Calculated properties

With PBEsol at r2SCAN's lattice, we obtain for the complex formed by a N atom occupying an O lattice site and an Y-site vacancy (NO–VY) in bixbyite yttrium oxide (charge state +4, C1 symmetry) an average distance between the defect N atom and 3 neighboring O atoms of 1.260 Å.